First-principles data

beta-LiAl [Fd-3m], at 8 GPa
functional: DFT-r2SCAN
density of electronic states g(E) within roughly 0.2 eV on either side of the Fermi level: 0.119 states/eV per atom
T_m: 1323 K
measured: LiAl (Fd-3m) at ambient pressure: melting point = 993 K

Sn3SSeTe [C2], C2 order with 71% unlike pairs
functional: DFT-PBE
mean atomic volume: 29.0 A^3/atom